crystal  space group  system  theory  result
Ti6AlSiC4  P-6m2  -2% uniaxial strain along [11-20]  PET-OMAD-S (machine-learned potential)  total energy per atom referenced to zero strain 4.430 meV per atom; uniaxial stress (+ tensile, − compressive) -5.932 GPa
vacancy-ordered double perovskite Cl6Rb2Te  -  -1.2% biaxial strain in the (001) plane  PET-MAD-S 1.6 (machine-learned potential)  total energy per atom referenced to zero strain 0.689 meV per atom; average in-plane stress (tensile positive) -0.292 GPa
N3Nb2Ta  No. 8  -0.8% biaxial strain in the (001) plane  PET-OMAD-S (machine-learned potential)  total energy per atom referenced to zero strain 2.776 meV per atom; average in-plane stress (tensile positive) -5.185 GPa
tetragonal zircon BiVO4  I41/amd  +2.4% biaxial strain in the (001) plane, other dimensions held  PBE  total energy per atom referenced to zero strain 9.540 meV per atom; average in-plane stress (tensile positive) 4.175 GPa